Simulation summary

HSE06 + Boltzmann transport with a constant relaxation time run on La2Zn17 (space group #166), r2SCAN structure (remark: the same calculation in r2SCAN missed its lab check on Hall coefficients for a constant mean free path) finished: ordinary weak-field Hall coefficient at 295 K (negative if electron-like) (field along a) = 0.839 ×10⁻¹⁰ m³/C, ordinary weak-field Hall coefficient at 295 K (negative if electron-like) (field along c) = 3.94 ×10⁻¹⁰ m³/C, ordinary weak-field Hall coefficient at 295 K (negative if electron-like) (averaged over directions) = 1.87 ×10⁻¹⁰ m³/C
DFT-r2SCAN run on Cu substituting for Co at the coincidence interface of Si-terminated CoSi2(111) with β-Si3N4(0001), one solute atom per 0.49 nm², matched at 4:1 surface cells, rotated by 0°, Si3N4 strained by -1.2% and -1.2% (remark: not checked against measurements; an idealized interface, with no sites tried inside the Si3N4; the fracture surfaces are metastable) finished: free-surface segregation energy from a substitutional site in bulk CoSi2 (negative if bound) (solute on the CoSi2 fracture surface) = -0.58 eV
dielectric-dependent r2SCAN hybrid on r2SCAN geometries run on gallium nitride (GaN) (space group #186), Ga-site Al at a c-type TSD, Burgers vector [0001], line along [0001], lowest core structure found, one defect per 10.4 Å of line (remark: the same calculation in r2SCAN missed its lab check in Si) finished: binding energy to the dislocation (positive if they attract, charge 0) = 0.09 eV
DFT-r2SCAN run on H-decorated O vacancy near the interface of amorphous SiO2 on amorphous InGaZnO4 (interface model 2), 0.5 Å into the amorphous InGaZnO4 from interface 2 (remark: one site in one model; the defect moves or rebonds away from this site; a lower structure may be missing; not checked against measurements) finished: binding energy (positive if bound) relative to interstitial H 5.0 Å into the amorphous SiO2 (Fermi level at the CBM of amorphous InGaZnO4) = 0.13 eV
DD-r2SCAN run on zinc blende Si0.5Ge0.5, silicon vacancy defect, an ordered alloy, net spin 2 μB at charge -2 and 1 μB at charge -3 (remark: the spin is unsure) finished: transition level above valence band (-2/-3) = 1.08 eV, transition level below conduction band (-2/-3) = 0.02 eV
HSE06 on r2SCAN+rVV10 geometries run on M-phase (P21/c) Hf0.5Zr0.5O2 (010) film with 6 layers of metal ions and vacuum on both sides, Hf and Zr in alternate planes, at +3% biaxial strain, bare (remark: not checked against measurements; the k-mesh can miss a band edge) finished: electron affinity (from the bulk band edge, face with the higher vacuum level) = 3.52 eV, electron affinity (from the bulk band edge, face with the lower vacuum level) = 3.42 eV
LAK run on La3TiSb5 (space group #193), r2SCAN structure (remark: without dispersion, so weakly bound layers or chains may lie too far apart) finished: ballistic conductance per area (across the (0001) plane) = 0.301 ×10¹⁵ S/m², ballistic conductance per area (across the (10-10) plane) = 0.145 ×10¹⁵ S/m², ballistic conductance per area (across the (11-20) plane) = 0.147 ×10¹⁵ S/m², ballistic conductance per area (across the (10-11) plane) = 0.274 ×10¹⁵ S/m²
r2SCAN+rVV10 with HSE06 band edges run on ordered GeSe0.75S0.25 (space group #2), carbon on the sulfur site, an ordered alloy (remark: a further charge may be stable) finished: highest stable charge = 0.00 e, lowest stable charge = -2 e